Simulation summary

r2SCAN with spin–orbit coupling run on AuBS2 (C2/c) finished: intrinsic thermopower at 900 K with a scattering rate proportional to the density of states = 674 μV/K
r²SCAN run on HfSi2O6 (C2/c) finished: rms displacement of O along the a axis at 298 K = 0.082 Å, root mean square displacement (RMSD) of O along the crystallographic b axis at 298 K = 0.096 Å, 298 K rms displacement ⟨u_c²⟩^(1/2) of oxygen atoms = 0.087 Å
r²SCAN run on SrAlSi (P-6m2) finished: vibrational Helmholtz free energy at 50 K = 37 meV atom⁻¹, vibrational Helmholtz free energy at 100 K = 33 meV atom⁻¹, vibrational Helmholtz free energy at 200 K = 15 meV atom⁻¹, vibrational Helmholtz free energy at 298 K = -12 meV atom⁻¹, vibrational Helmholtz free energy at 600 K = -139 meV atom⁻¹, vibrational Helmholtz free energy at 1000 K = -366 meV atom⁻¹
r²SCAN run on ZnSiAsP (I2_12_12_1), at 600 K finished: upper cut-off frequency enclosing 50% of the integrated spectral thermal conductivity κ(ω) for 100 nm grains = 66 1/cm, upper cut-off frequency enclosing 90% of the integrated spectral thermal conductivity κ(ω) for 100 nm grains = 144 1/cm